triclinic ZnCrP2O7 [#2]
functional: HSE06
calculated band gap Eg: 4.28 eV

MgSc2VO6 [P1]
functional: HSE06
calculated band gap Eg: 2.99 eV